compound & symmetry & system & theory & result \\
\hline
Fe2 Na3 Ni1 O6 & C2/m, monoclinic & - & PBE+U & lattice constant a 5.253 Å; lattice constant b 9.117 Å; lattice constant c 5.693 Å; β of the conventional cell 107.9 ° \\
Ga2 Se4 Zn1 & I-4, tetragonal & fixed CdGa$_{2}$Se$_{4}$ cell & DFT (LDA) & mean electron mass 0.12 m_e \\